## zinc-blende Ge0.5Si0.5
r²SCAN results
E(NaCl-type) − E(this structure): 442 meV per atom